Q: What does optPBE-vdW give for TeSe2 (space group C2/m) (+2% strain along [001], no Poisson relaxation)?
A: The elastic strain energy is 2.313 meV/atom and the uniaxial tensile stress (negative in compression) is 1.325 GPa.

Q: What does AM05 give for ScNbAs (space group P4/nmm) (remark: doubtful: it includes the strain energy of another functional's geometry)?
A: The formation energy per atom is -0.90 eV atom⁻¹.

Task: estimate the DFT-r2SCAN result for Ti3Ir2ZnGaAl2 (space group Amm2).
Answer: V/N 15.1 A^3/atom

Q: What does DFT-PBEsol give for Ca3S2BrCl (space group Cm)?
A: The lowest q = 0 optical phonon frequency ν_opt (minus sign if imaginary) is 80.64 1/cm, the orientationally averaged electronic relative permittivity ε_r,∞ is 3.872 and the directionally averaged long-wavelength refractive index is 1.968.

Q: What does SevenNet-l3i5 (machine-learned potential) give for Mg2TaAlB8 (space group P6/mmm)?
A: The polycrystalline shear modulus in the Voigt-Reuss-Hill approximation is 58.00 GPa, the Hill Young's modulus E_H is 154.5 GPa, the second-order elastic constant C11 is 400.2 GPa, the second-order elastic constant C12 is 87.98 GPa, the second-order elastic constant C13 is 35.04 GPa and the second-order elastic constant C33 is 290.4 GPa.

Q: What does DFT-r2SCAN give for Ca3Cu2Zn2P4 (space group P-3m1)?
A: The lowest q = 0 optical phonon frequency ν_opt (minus sign if imaginary) is 62.58 1/cm.

Q: What does DFT-r2SCAN give for Cu3Sc3SiSe8 (space group P-4) (remark: without LO-TO splitting)?
A: The highest Γ-point phonon frequency is 407 1/cm.

Q: What does DFT-PBEsol give for TaTiSiC3 (space group P3m1)?
A: The V/N is 12.4 A^3/atom.

Task: estimate the MACE-MPA-0 (machine-learned potential) result for Ta2Au3 (space group P4/nmm).
Answer: V/N 17.6 A^3/atom

Task: estimate the B3PW91 result for Au2HgSiS3Te (space group Cm).
Answer: V/N 27.0 A^3/atom

Task: estimate the OFR2 result for MoNiCu (space group I4mm).
Answer: calculated band gap E_g 0.00 eV

Task: estimate the DFT-PBEsol result for GaAl2B2N5 (space group R3m) (-0.75% (0001) biaxial strain).
Answer: V/N 8.7 A^3/atom

Q: What does DFT-r2SCAN give for La7Tl (space group Fm-3m)?
A: The average DOS within approximately ±0.2 eV of the Fermi level is 1.340 states/eV per atom.

Q: What does DFT-r2SCAN give for Heusler MnPd2In (-1.5% (001) biaxial strain)?
A: The V/N is 16.2 A^3/atom.

Q: What does r²SCAN+rVV10 give for Nb5Mo (space group Cmmm)?
A: The average DOS within approximately ±0.2 eV of the Fermi level is 1.204 states/eV per atom.

Q: What does optB86b-vdW give for WAl2 (space group Cmcm)?
A: The average DOS within approximately ±0.2 eV of the Fermi level is 0.264 states/eV per atom.

Q: What does r²SCANh give for Mg2Mn2SeTe3 (space group P-4m2) (remark: not the ground state)?
A: The largest local spin magnetic moment μ_spin is 4.520 μ_B.

Task: estimate the DFT-PBEsol result for NaZn2AlTe4 (space group I-42m).
Answer: directionally averaged hole effective mass (harmonic mean) 0.289 m₀, polycrystalline shear modulus in the Voigt-Reuss-Hill approximation 11.49 GPa, Hill Young's modulus E_H 31.37 GPa, second-order elastic constant C11 51.75 GPa and second-order elastic constant C12 32.07 GPa

Q: What does DFT (LDA) give for ordered Ga0.75Al0.25N (space group P3m1) (+2.4% (0001) biaxial strain)?
A: The V/N is 11.3 A^3/atom.

Q: What does MGGAC give for Mn2IrB2 (space group Cmmm)?
A: The magnetic moment per atom is 1.38 μ_B/atom.

Task: estimate the DFT-PBEsol result for K2ZnGeCl6 (space group R3).
Answer: second-order elastic constant C44 3.55 GPa, Poisson's ratio ν_H in the Hill approximation 0.278, polycrystalline longitudinal elastic wave velocity v_l 2.021 km/s, transverse sound velocity v_t of the polycrystalline aggregate 1.120 km/s and Debye temperature (elastic) 118.3 K

Task: estimate the vdW-DF3-opt1 result for Pb2SnCl6 (space group R-3m).
Answer: V/N 29.3 A^3/atom

Task: estimate the SCAN result for Nb2W3C2N3 (space group P-6m2).
Answer: average DOS within approximately ±0.2 eV of the Fermi level 0.233 states/eV per atom

Q: What does optB88-vdW give for CrIr5 (space group Cmmm) (same cell size and shape as CrCu5)?
A: The average DOS within approximately ±0.2 eV of the Fermi level is 0.764 states/eV per atom.